Au$_2$AgZn intermetallic in Cmmm, No. 65 by PBEsol => frequency of the lowest Γ-point optical mode (negative values denote imaginary frequencies) 21.68 cm⁻¹, total EPC strength λ 0.508, 300 K electron mean free path 10.76 nm
tungsten dinitride in P$\bar{6}$m2, No. 187, (10$\bar{1}$0) plane strained biaxially by +1.2% by r2SCAN => c lattice constant 3.940 Å, calculated density 12.12 g/cm³, average nearest-neighbour interatomic distance 1.651 Å, minimum first-shell distance around W 2.089 Å, first-shell W bond distance (max.) 2.105 Å, out-of-plane strain ε$_⊥$ for the (10$\bar{1}$0) orientation -0.740 %; vs measured: unstrained WN2 (hexagonal): density 7700 kg/m³